Calculated properties

* ordered Ge0.2Si0.8C [C2], neutral point defect V_C (site 3 of 3), periodic cell with 40 atoms: rev-vdW-DF2 calculated largest Eg near the Fermi energy 0.644 eV, calculated E_gap (HOMO-LUMO) 0.000 eV
* NiCuZnAl [P4mm], neutral Zn vacancy, 32-atom cell, from the pure elements: DFT-r2SCAN formation energy 1.57 eV
* TaAu5 [P4/mmm]: DFT-PBEsol softest optical mode frequency at q = 0 (negative if unstable) 41.34 cm-1
* PtNi5 [P4/mmm]: r2SCAN+rVV10 net magnetic moment μ 0.67 μB per atom